Computed values

With HISS, we obtain for the (110) surface of Ti4Al5 (I4/mmm) (18.3 Å film) an electron work function of 4.43 eV. With HSE06 hybrid DFT, we obtain for the (311) surface of BaBi3 (Pm-3m) (6.1 Å film) (remark: doubtful) an electron work function of 3.42 eV. With DFT (PBEsol), we obtain for hexagonal TlMg$_2$(10$\bar{1}$0) (P$\bar{6}$2m, no. 189) (thickness t = 21.1 Å) an electron work function of 3.85 eV. With HSE06 hybrid DFT, we obtain for the (110) surface of monoclinic ruthenium dioxide (RuO$_2$) (C2/m, no. 12) (thickness t = 9.0 Å) an electron work function of 4.88 eV. Measurements on RuO2 (P42/mnm) find a work function of 5.1 eV. Calculations on alpha-dicobalt silicide(110) (thickness t = 5.8 Å) with DFT (PBEsol) yield an electron work function of 4.86 eV. With HSE06 hybrid DFT, we obtain for the (111) surface of MoZn3 (Pm-3m) (11.0 Å film) an electron work function of 4.53 eV. With DFT (PBEsol), we obtain for a (11-20) film of RuCo2PtAl4 (about 8 Å thick ({110} on the underlying cubic axes), with Si for the outermost Al) an electron work function of 5.13 eV. Calculations on the (100) surface of Ag9Cu (C2/m) (9.9 Å film) with r2SCAN+D3(BJ)-ATM yield an electron work function of 4.19 eV.